formula & symmetry & method & elastic stiffness c44 [GPa] & maximum phonon frequency at Γ (simulation cell) [1/cm] & excess enthalpy over a mechanical mixture of R$\bar{3}$m Al$_{2}$W$_{5}$ and R$\bar{3}$m Al$_{2}$Mo$_{5}$ [meV/atom] & polycrystalline Poisson's ratio ν (Hill average) & v$_{L}$ (polycrystal) [km s⁻¹] & polycrystalline shear wave velocity [km s⁻¹] \\
\hline
Al$_{2}$MoW$_{4}$ & R$\bar{3}$m & PET-OMat-S (machine-learned potential) & 55.49 & 311.9 & -19.57 & 0.336 & 4.885 & 2.430 \\